Calculated properties

* zinc-blende ZnS (F-43m), (110) surface, 9.5 Å film: DFT (LDA) (remark: doubtful: it includes the strain energy of another functional's geometry) surface energy 0.76 J/m2
* Al5InN6 (10-10) (P31m, #157), 14.4 Å film: DFT-PBE surface energy 2.06 J/m2
* FePd (R-3m), (11-20) surface, 4.1 Å film: PET-OMat-S (machine-learned potential) surface energy 1.73 J/m2
* MgCoF4 (Cmmm), (010) surface, 13.2 Å film: PBEsol+U (remark: doubtful: it includes the strain energy of another functional's geometry) surface energy 0.72 J/m2
* Pb3S2Se (P-3m1), (11-20) surface, 8.4 Å film: PW91 (remark: doubtful: it includes the strain energy of another functional's geometry) surface energy 0.25 J/m2
* PdNiGe2 (Pmn21), (100) surface, 7.1 Å film: PET-OMat-S (machine-learned potential) surface energy 1.10 J/m2
* zinc-blende CdS (110) (F-43m, #216), 6.2 Å film: PW91 (remark: doubtful: it includes the strain energy of another functional's geometry) surface energy 0.39 J/m2
* B2 ScCu (Pm-3m), (110) surface, 4.6 Å film: DFT-PBE surface energy 1.24 J/m2
* NiCu2Al4 (R3m), (11-20) surface, 5.5 Å film: r²SCAN+rVV10 (remark: doubtful: it includes the strain energy of another functional's geometry) surface energy 1.50 J/m2
* NiCuAl2 (P4/mmm), (110) surface, 6.2 Å film: optB86b-vdW (remark: doubtful: it includes the strain energy of another functional's geometry) surface energy 1.55 J/m2
* GeSc2Se2Te2 (010) (Imm2, #44), 5.7 Å film: DFT-r2SCAN (remark: doubtful: it includes the strain energy of another functional's geometry) surface energy 0.21 J/m2
* Hg2SSe (10-10) (P63mc, #186), 7.5 Å film: PET-MAD-S 1.6 (machine-learned potential) surface energy 0.23 J/m2